| compound | space group | system | theory | remark | result |
|---|---|---|---|---|---|
| tetragonal CsTlSe (111) | P4/nmm, #129 | - | the study of adsorption in HSE06+D4 (starting from r2SCAN+rVV10's structures) | at this coverage | energy change on hydrogen adsorption using the HSE06 hybrid functional with Grimme's D4 dispersion 0.83 eV |
| chalcopyrite magnesium silicon arsenide | I-42d, #122 | gap: HSE06, wavelength: 589, thickness: 500 | r2SCAN with independent particles and HSE06's gap, at long wavelengths | - | n(0) (IPA) 2.93; long-wavelength birefringence in the independent-particle approximation 0.032 |
| orthorhombic Cu3VO6 | Cmc21, #36 | - | r2SCAN+U+rVV10 | - | magnetic moment 0.00 μ_B/atom |
| monoclinic La3NiPt (101) | P21/m, #11 | - | r²SCAN | - | surface energy 0.77 J/m^2 |
| K2CN2 | C2/m | - | evGW0 | - | calculated Eg 6.30 eV |
| NpTi2O6 | C2/m | - | r²SCAN | - | bulk modulus B 164 GPa |
| hexagonal Sc2SnN | P63/mmc, #194 | - | r²SCAN | - | average volume per atom 16.9 Å³ per atom |
| orthorhombic SrO3 | Aea2, #41 | substitutional lithium on the strontium site | r2SCAN, against HSE06's band edges | - | defect acceptor level above the valence band edge 1.70 eV; depth of the defect's deepest level from the nearer band edge 1.70 eV |
| monoclinic Ce2NiRu | P21/c, #14 | - | r²SCAN | - | formation enthalpy -0.33 eV per atom |
| monoclinic AlI3Cl6 | C2/c, #15 | - | HSE06 | - | calculated Eg 2.65 eV |
| Ba2NbS4 | I4/mmm | - | r²SCAN | - | elastic shear modulus 33 GPa; Young's modulus of elasticity 86 GPa |
| rhombohedral ordered CdSe0.2S0.8 | R3m, #160 | substitutional silver on the cadmium site | the study of a defect (r2SCAN+rVV10, against HSE06's band edges, with one trapped carrier's self-interaction removed) | - | formation energy of the defect with the Fermi level at mid-gap, under growth conditions that favour it 0.66 eV |
| tetragonal magnesium cyanamide (110) | I-42d, #122 | - | r2SCAN+rVV10 | - | E_vac − E_VBM 5.92 eV |
| Hf7W(P2O7)8 | P1 | - | r²SCAN | the magnetic order is undecided | magnetic moment 0.03 μ_B/atom |
| Ba3Ti3O6(BO3)2 | P-62m | - | HSE06 | - | calculated minimum direct band gap 4.17 eV; calculated density 5.03 g/cc; E_compound − E_competing phases 21 meV atom⁻¹ |
| orthorhombic Cs2ZrSe3 | Cmcm, #63 | - | HSE06 | - | calculated Eg 2.14 eV |